Simulation summary

B3LYP-D4/C-PCM gives the first intermediate (IM1) of the aqueous InCl₂(H₂O)-SbH₂ + H₃PO₄ reaction (In–Sb cleavage, InSb cluster model) (3 further explicit waters, etchant at 1 mol/L, a path on which the metal first binds the new group; at this point: with the bond whole and a new group other than water on the metal) a distance between the central In and the leaving Sb of 2.778 angstrom.